Calculated properties

At the r²SCAN level, an O atom (bonded to 1 In, 1 Ga and 1 Zn at 1.86 to 2.09 Å) in low-density amorphous InGaZnO4 (4.75 g/cm³) (defect-free, quenched sample 5) (remark: such values missed their lab check; a learned potential made the glass) shows a NQCC C_Q for ¹⁷O of 5.48 MHz and an electric field gradient asymmetry parameter of 0.09.